1. Ag3GeO4 (P-43n): DFT (r2SCAN) density 6.98 g/cm³, energy above competing phases 21 meV/atom, cohesive energy 3.74 eV/atom, states at Fermi level 0.34 per eV per atom
2. Mn3OsO6 (P1): r²SCAN+U density 6.78 g/cm³, energy above competing phases 17 meV/atom
3. CoMnO2 (P21/c): r²SCAN+U density 4.58 g/cm³, energy above competing phases 51 meV/atom
4. BaTi2As2O (P4/mmm): PBEsol+DMFT at 600 K with a fixed double counting, paramagnetic paramagnet's gap by DMFT 0.0 eV, mass enhancement by DMFT 1.3, electronic heat capacity coefficient γ by DMFT, per formula unit 10.3 mJ/(mol K²), largest instantaneous local moment along one axis by DMFT 1.51 μB, paramagnet's largest lasting local moment along one axis by DMFT 0.3 μB
5. MgFeH4 (Cmcm): hybrid DFT (HSE06) calculated band gap 3.09 eV
6. ScRe5B3 (Fmmm): DFT (r2SCAN) bulk modulus 330 GPa
7. KCuFe2O4 (P-3m1): r²SCAN+U largest atomic moment 4.01 μB, magnetisation 0.00 T, lead of parallel spins over the best other order -3 meV per magnetic atom
8. GeNb2O7 (C2/c): DFT (r2SCAN) volume 11.1 Å³ per atom
9. YRh2Pb (Fm-3m): DFT (PBEsol) magnetic moment 0.00 μB per atom
10. AuBe5-type ZrNi5: DFT (r2SCAN) density 8.70 g/cm³, cohesive energy 5.13 eV/atom, states at Fermi level 0.68 per eV per atom
11. FeBr3 (iron(III) bromide) (R-3c): r²SCAN+rVV10 volume 25.1 Å³ per atom
12. chalcopyrite CuBSe2, compare: mixture: BEEF-vdW formation energy in BEEF-vdW -0.090 eV per atom, spread of the formation energy over BEEF-vdW's ensemble 0.057 eV per atom, spread of the energy above the mixture of its competing phases 20 meV per atom, share of the ensemble in which it lies below the mixture of its competing phases 0.0 %
13. Ba(OH)Cl·H2O (P21/m): DFT (r2SCAN) density 3.43 g/cm³, energy above competing phases 60 meV/atom, cohesive energy 4.03 eV/atom
14. monoclinic LiYO2 (P21/c): DFT (r2SCAN) shear modulus 50 GPa, Young's modulus 132 GPa
15. VB (vanadium monoboride) (Pnma), non-spin-polarized: DFT (r2SCAN) density 5.70 g/cm³, cohesive energy 6.34 eV/atom, states at Fermi level 0.239 per eV per atom; vs lab value: VB (orthorhombic, Cmcm): density = 5.6 g/cm³ (theoretical density)
16. Bi2O3 (bismuth oxide) (C2): DFT (PBE) magnetic moment 0.00 μB per atom
17. GdGaWO6 (P-1): DFT (r2SCAN) largest atomic moment 6.86 μB, magnetisation 0.00 T, lead of parallel spins over the best other order -1.3 meV per magnetic atom
18. NiMnF6 (R-3): r²SCAN+rVV10 density 4.37 g/cm³, energy above competing phases -85 meV/atom, cohesive energy 4.27 eV/atom
19. SrV2O6 (strontium metavanadate) (C2/m): r²SCAN+rVV10 formation energy -2.81 eV per atom
20. RbInBr2 (R-3m): hybrid DFT (HSE06) calculated least direct gap 3.52 eV
21. Y2MgGeO6 (P21/c): G0W0 with the Bethe-Salpeter equation (from r²SCAN) calculated optical gap by G0W0 and the Bethe-Salpeter equation 7.01 eV, energy of the lowest direct exciton by G0W0 and the Bethe-Salpeter equation 7.01 eV, calculated binding energy of the exciton that the optical gap counts 0.46 eV
22. Na2ZnCl4 (sodium tetrachlorozincate) (I-4): r²SCANh calculated least direct gap 5.96 eV, density 2.05 g/cm³, energy above competing phases 77 meV/atom
23. Cs2Zn3S4 (P2/c): hybrid DFT (HSE06) formation energy -1.11 eV per atom
24. NiFe2VO6 (C2): DFT (r2SCAN) formation energy -1.84 eV per atom
25. NiB2O4 (nickel metaborate) (C2/c): PBE+U volume 8.0 Å³ per atom
26. double perovskite Ba2NiMoO6: DFT (r2SCAN) calculated band gap 2.30 eV
27. Rb2HgNiF6 (Fm-3m), transition: Néel: r²SCAN+U fit to orders Curie-Weiss temperature by the fit to orders -56 K, magnon bandwidth by the fit to orders 11 meV, magnon speed by the fit to orders 7.1 km/s
28. NaAgBi2S4 (P2/m): DFT (r2SCAN) volume 23.0 Å³ per atom
29. SiO(SO4) (C2/c): hybrid DFT (HSE06) calculated band gap 7.49 eV
30. Cs2Zr2O5 (P-6m2): DFT (r2SCAN) volume 20.7 Å³ per atom
31. MnFeO3 (Pna21): r²SCAN+U volume 10.0 Å³ per atom
32. Cu2CrF9 (C2/c): r²SCAN+U formation energy -2.15 eV per atom